compound & system & method & remark & molecular E_ads, negative for exothermic adsorption [eV] \\
\hline
Ru (0001), bare & dicobalt hexacarbonyl tert-butylacetylene adsorbed, surface cell area 1.01 nm² & rev-vdW-DF2//r²SCAN+rVV10 & this method missed its lab check on desorption; the adsorbed molecule has a nearly broken bond & -6.34 \\
silicon (100) surface, 2×1 dimer reconstruction, with one hydrogen atom on each dimer atom & butanethiol adsorbed, surface cell area 1.18 nm² & r²SCAN+rVV10 & not checked against measurements & -0.36 \\